| Compound | Space group | System | Theory | Lattice parameter along the a axis [Å] | Cell parameter along the c axis [Å] | Mean nearest-neighbor distance dNN of the dopant site [Å] | Relative change in volume per atom [%] |
|---|---|---|---|---|---|---|---|
| CsICl6 | R-3m, no. 166 | substitutional S on the Cl site, site fraction 1/24 | DFT-r2SCAN | 10.06 | 9.029 | 2.489 | -0.114 |